Computed values

1. Sn$_{2}$NiCu$_{4}$Ag in Pm, -0.8% biaxial strain in the (010) plane: r²SCAN longest distance from Sn to its first shell of neighbours 2.937 Å, strain normal to the (010) plane 0.834 %
2. Sn$_{4}$AsF$_{4}$Cl in Cm, +3% biaxial strain in the (010) plane: rev-vdW-DF2 longest distance from Sn to its first shell of neighbours 2.961 Å, strain normal to the (010) plane -1.480 %
3. ordered Sn$_{0.3125}$Ge$_{0.6875}$ in Pmm2, +1.5% biaxial strain in the (010) plane: GGA-PBEsol longest distance from Sn to its first shell of neighbours 2.673 Å, strain normal to the (010) plane -0.909 %
4. Sn$_{4}$Ge$_{3}$ in C2/m, +2.4% biaxial strain in the (010) plane: GGA-PBE longest distance from Sn to its first shell of neighbours 3.837 Å, strain normal to the (010) plane -4.117 %
5. SnZrPb$_{2}$O$_{6}$ in Amm2, +1% biaxial strain in the (001) plane: GGA-PBEsol longest distance from Sn to its first shell of neighbours 2.100 Å, strain normal to the (001) plane -0.798 %
6. eta-Sn$_{4}$Au in Ccce, -2.25% biaxial strain in the (001) plane: GGA-PBEsol longest distance from Sn to its first shell of neighbours 2.999 Å, strain normal to the (001) plane 2.200 %
7. MoSnMn$_{2}$O$_{7}$ in Cm, -2% biaxial strain in the (001) plane: DFT-LDA longest distance from Sn to its first shell of neighbours 2.204 Å, strain normal to the (001) plane 2.020 %
8. ordered Sn$_{0.75}$Ge$_{0.25}$Se in Pm, -0.5% biaxial strain in the (001) plane: r2SCAN+rVV10 longest distance from Sn to its first shell of neighbours 2.800 Å, strain normal to the (001) plane 0.224 %
9. SnAl2 in Immm, at 1 GPa: GGA-PBE longest distance from Sn to its first shell of neighbours 3.202 Å, change in volume -1.712 %
10. Ag3CuIn2Sn2 in Pm, +0.8% biaxial strain in the (100) plane: GGA-PBE longest distance from Sn to its first shell of neighbours 3.749 Å, strain normal to the (100) plane -1.060 %
11. SnSb (tin antimonide) in Pmna: GGA-PBEsol longest distance from Sn to its first shell of neighbours 3.131 Å
12. Ag3Cu3Sn2 in Pm, -1.5% biaxial strain in the (001) plane: GGA-PBEsol longest distance from Sn to its first shell of neighbours 2.977 Å, strain normal to the (001) plane 1.746 %
13. ordered Sn$_{0.125}$Si$_{0.875}$ in Amm2, +2% biaxial strain in the (001) plane: r²SCAN longest distance from Sn to its first shell of neighbours 2.555 Å, strain normal to the (001) plane -1.526 %
14. SnTi$_{2}$Ba$_{3}$O$_{9}$ in Pmm2, +1.5% uniaxial strain along [010]: GGA-PBEsol longest distance from Sn to its first shell of neighbours 2.131 Å, mean transverse strain -0.444 %
15. SnGe in Imm2, -0.5% biaxial strain in the (001) plane: GGA-PBE longest distance from Sn to its first shell of neighbours 2.861 Å, strain normal to the (001) plane 0.428 %
16. MoSnTe$_{4}$ in P2$_{1}$/m, at 2 GPa: PBE+D3(BJ) longest distance from Sn to its first shell of neighbours 2.976 Å, change in volume -3.958 %
17. ordered Sn$_{0.5}$Ge$_{0.5}$O$_{2}$ in Pmn2$_{1}$, -2.4% biaxial strain in the (001) plane: GGA-PBE longest distance from Sn to its first shell of neighbours 2.109 Å, strain normal to the (001) plane 2.927 %
18. Si$_{3}$Ge$_{2}$Sn in Imm2, +1% biaxial strain in the (001) plane: GGA-PBE longest distance from Sn to its first shell of neighbours 2.624 Å, strain normal to the (001) plane -0.766 %
19. monoclinic Hf4ZnSn in C2/m, (001) in-plane biaxial strain of +3%: GGA-PBEsol longest distance from Sn to its first shell of neighbours 3.755 Å, strain normal to the (001) plane -2.569 %
20. ordered Si$_{0.5}$Ge$_{0.25}$Sn$_{0.25}$ in Pmm2, +2% uniaxial strain along [001]: GGA-PBEsol longest distance from Sn to its first shell of neighbours 2.606 Å, mean transverse strain -0.577 %
21. Au3CuNi2Sn2 in Amm2, -2.4% uniaxial strain along [100]: GGA-PBEsol longest distance from Sn to its first shell of neighbours 2.917 Å, mean transverse strain 1.259 %
22. ordered SnS$_{1.75}$Se$_{0.25}$ in Pm, +1.5% uniaxial strain along [100]: PBE+D3(BJ) longest distance from Sn to its first shell of neighbours 2.710 Å, mean transverse strain -0.427 %
23. SnZrGe2Si2N8 in Pm, +3% biaxial strain in the (010) plane: GGA-PBE longest distance from Sn to its first shell of neighbours 2.089 Å, strain normal to the (010) plane -1.261 %
24. CdSbSnI in Pmmn, at 1 GPa: PBE+D3(BJ) longest distance from Sn to its first shell of neighbours 3.430 Å, change in volume -2.918 %
25. Sn5Ge3Si2 in Cm, +0.5% biaxial strain in the (001) plane: GGA-PBE longest distance from Sn to its first shell of neighbours 2.866 Å, strain normal to the (001) plane -0.355 %
26. SnGeSi in Imm2: r²SCAN longest distance from Sn to its first shell of neighbours 2.756 Å
27. PtSnS$_{4}$ in P2/m, at 4 GPa: PBE+D3(BJ) longest distance from Sn to its first shell of neighbours 2.564 Å, change in volume -8.459 %
28. Sn2FeNbO6 in Pmm2: rev-vdW-DF2 longest distance from Sn to its first shell of neighbours 2.666 Å
29. SnGeSiN$_{4}$ in Pm, -2% biaxial strain in the (001) plane: GGA-PBE longest distance from Sn to its first shell of neighbours 2.097 Å, strain normal to the (001) plane 1.631 %
30. mohite (dicopper tin trisulfide), -3% biaxial strain in the (001) plane: GGA-PBE longest distance from Sn to its first shell of neighbours 2.544 Å, strain normal to the (001) plane 2.352 %
31. SnCuAg$_{2}$ in Pmm2, -0.8% biaxial strain in the (001) plane: GGA-PBEsol longest distance from Sn to its first shell of neighbours 2.999 Å, strain normal to the (001) plane 1.127 %
32. ordered Si$_{0.5}$Sn$_{0.5}$ in Cm, -0.75% uniaxial strain along [010]: r²SCAN longest distance from Sn to its first shell of neighbours 2.821 Å, mean transverse strain 0.151 %